Calculated properties

compound & symmetry & method & B$_{0}$ [GPa] & lab value \\
\hline
Cr & Im-3m & DFT (PBEsol) & 285 & bulk modulus 160 GPa (298 K) \\